r2SCAN+rVV10 gives Pt2BiTe3 (P-3m1) a density of states at the Fermi level with spin-orbit coupling of 0.34 per eV per atom.